Calculated properties

crystal & symmetry & theory & remark & energy of mixing from Ba3GeO5 and Ba3SiO5 in the I4/mcm structure [meV/atom] \\
\hline
Ba$_{6}$SiGeO$_{10}$ & I$\bar{4}$2m, tetragonal & SevenNet-0 (machine-learned potential) & doubtful: the cell and its end members may not have kept one structure & 2.266 \\